DFT results

MgHg2CdS4 (space group I-42m) | HSE06 | high-frequency relative permittivity 5.72 | refractive index (RI) 2.39 | refractive index anisotropy (Δn) 0.041 | reflectivity below the band gap 0.168 | high-frequency polarizability α∞ 28.7 Å³ per formula unit